Simulation summary

K2MnFCl4 [P4/mmm]
functional: SevenNet-0 (machine-learned potential)
wavenumber of the lowest-lying optical phonon at the Brillouin zone centre (negative if imaginary): 74.27 cm⁻¹

CoRuNi4Zn2C2 [I4/mmm]
functional: PET-OMat-S (machine-learned potential)
single-crystal elastic constant C44: 77.01 GPa
νH: 0.309
polycrystalline longitudinal sound velocity: 6.242 km/s
vt (polycrystal): 3.283 km/s
Debye temperature from elastic constants: 491.1 K

Ti2CuAl2 [R3m], -1% uniaxial strain along [0001]
functional: PBEsol
density of states within about 0.2 eV of the Fermi energy: 0.773 states/eV per atom
ΔE vs. the undeformed cell: 1.013 meV per atom
applied uniaxial stress (σ > 0 for tension): -2.154 GPa

Au2AgCu2Zn2 [C2/m]
functional: PET-OMAD-S (machine-learned potential)
wavenumber of the lowest-lying optical phonon at the Brillouin zone centre (negative if imaginary): 64.83 cm⁻¹

ordered Hf2In0.5Al0.5 [Cmmm]
functional: PET-MAD-S 1.6 (machine-learned potential)
GH: 50.56 GPa
Hill-averaged Young's modulus: 131.2 GPa
νH: 0.297
polycrystalline longitudinal sound velocity: 3.940 km/s
vt (polycrystal): 2.116 km/s
Debye temperature from elastic constants: 255.1 K

NbMnPt4Al2 [P4/mmm], on the lattice of CrMnPt4Al2
functional: PBEsol
average nearest-neighbor distance: 2.647 Å
mean Nb-site bond distance (CN = 12): 2.768 Å

Hf6NiGa2 [P-62m]
functional: SOGGA
computed bandgap: 0.00 eV

BaYCu2Pb2 [P-3m1]
functional: AM05
computed bandgap: 0.00 eV